CdGeP<sub>2</sub> chalcopyrite, mobile holes (h⁺)
functional: r2SCAN with spin–orbit coupling
S at carrier concentration 1e+18 cm⁻³ and T = 300 K: 382 μV/K
S at carrier concentration 1e+19 cm⁻³ and T = 300 K: 214 μV/K
S at carrier concentration 1e+20 cm⁻³ and T = 300 K: 116 μV/K
S at carrier concentration 1e+21 cm⁻³ and T = 300 K: 51 μV/K

monoclinic Sc<sub>2</sub>MnS<sub>4</sub> in C2/m, No. 12
functional: r2SCAN and HSE06
static dielectric constant ε<sub>0</sub>: 18

tetragonal SnCoRh<sub>2</sub> in I4/mmm, No. 139
functional: r²SCAN
remark: without LO-TO splitting
highest optical phonon frequency at Γ: 210 cm^-1

orthorhombic MoGaMgO<sub>4</sub> in Imma, No. 74, absolute temperature 600 K
functional: r2SCAN+U
median phonon mean free path for heat conduction: 64 nm
median group velocity v<sub>g</sub> of the heat carriers: 3.7 km/s
median lifetime of heat-carrying phonons: 14 ps

trigonal GaBiTeO<sub>6</sub> in P312, No. 149
functional: r²SCAN
per cent change in a-axis length for a unit-cell volume change of 1 per cent: 0.23
percent expansion of the c axis for 1% volume expansion: 0.54

monoclinic Pd<sub>5</sub>B<sub>2</sub> in C2/c, No. 15
functional: r²SCAN
per-axis rms displacement of Pd atoms from equilibrium at 298 K: 0.077 Å
per-axis rms displacement of B atoms from equilibrium at 298 K: 0.097 Å

La2CoHfO6 in P21/c, at 600 K
functional: r2SCAN+U
median phonon mean free path for heat conduction: 21 nm
median group velocity v<sub>g</sub> of the heat carriers: 2.6 km/s
median lifetime of heat-carrying phonons: 5.3 ps

hexagonal Al<sub>2</sub>AuCuO<sub>4</sub> in P-6m2, No. 187
functional: r²SCAN
remark: without LO-TO splitting
highest optical phonon frequency at Γ: 830 cm^-1

monoclinic SrS<sub>2</sub>C<sub>2</sub>N<sub>2</sub> in C2/c, No. 15
functional: r²SCAN
fixed-lattice el-ph contribution to dE_g/dT at 300 K: -1.60 meV/K
electron-phonon zero-point renormalization of the band gap (fixed lattice): -416 meV
electron-phonon renormalization of the band gap at 300 K (fixed lattice): -756 meV

hexagonal WSi2 in P6222, at 600 K
functional: r²SCAN
upper cut-off frequency enclosing 50% of the integrated spectral thermal conductivity κ(ω): 90 cm^-1
upper cut-off frequency enclosing 90% of the integrated spectral thermal conductivity κ(ω): 235 cm^-1

Nb3SBr7 in P3m1, at 300 K
functional: r2SCAN+rVV10
phonon frequency below which 50% of the heat is carried for a grain size of 100 nm: 46 cm^-1
phonon frequency below which 90% of the heat is carried for a grain size of 100 nm: 110 cm^-1

triclinic BaSbSe<sub>2</sub>F in P-1, No. 2, conduction electrons
functional: r2SCAN with spin–orbit coupling
peak τ-scaled power factor σS²/τ at 300 K under the constraint abs(S) ≥ 100 μV K⁻¹: 5.9 ×10¹⁰ W/(m K² s)
peak τ-scaled power factor σS²/τ at 600 K under the constraint abs(S) ≥ 100 μV K⁻¹: 24 ×10¹⁰ W/(m K² s)